crystal, symmetry, system, method, remark, result
In2S3, -, 2D slab, PBE+D3, -, computed band gap 1.11 eV
tetragonal BaSrTi2O6, #99, 1/1 superlattice, DFT (PBE), doubtful, hole mass (harmonic mean over directions) 1.284 m_e
InGaTe2, -, "2D slab, 180°-twisted bilayer, Te-on-Ga stacking", HSE06@PBE, doubtful, electron affinity 3.87 eV
SbNbC2, -, "2D slab, 180°-twisted bilayer, Sb-on-C stacking", PBE+D3(BJ), -, binding energy of the two layers 0.374 J/m²
Ba4TeSe3, Pm-3m, -, DFT (PBE), -, formation energy -1.97 eV per atom
cubic Nb6GaSb, #200, 1/1 superlattice, DFT (PBEsol), doubtful, density of states within about 0.4 eV of the Fermi level 1.059 states/eV per atom
CuNiMnIn, P4/nmm, 1 + 1 superlattice, LAK, -, net magnetic moment 1.13 μB per atom
BaAgBi, P63/mmc, -, PET-OMAD-S (machine-learned potential), -, shear modulus (Hill average) 22.60 GPa; Young's modulus (Hill average) 55.99 GPa; elastic constant C11 87.31 GPa; elastic constant C12 28.93 GPa; elastic constant C13 19.95 GPa; elastic constant C33 38.60 GPa